K2SnSb2 (Ibam); r²SCAN+rVV10; energy of formation -0.44 eV/atom
V3S5 (C2/m); r²SCAN; reflectance at 58.4 nm by TDDFT 17.5 %; reflectance at 30.4 nm by TDDFT 0.08 %; depth of absorption at 58.4 nm by TDDFT 11.0 nm; depth of absorption at 30.4 nm by TDDFT 84.5 nm
Cu6AsSe (P4mm), spin-orbit: if heavy; phonons alone in r²SCAN, at 300 K; phonon-limited resistivity at 300 K in r2SCAN, with any correction for spin-orbit coupling 27.25 μΩ cm; mean free path of electrons at 300 K in r2SCAN, with any correction for spin-orbit coupling 5.1 nm
Ba4CaSnNb2O12 (R-3m); r²SCAN; shear modulus 79 GPa; Young's modulus 199 GPa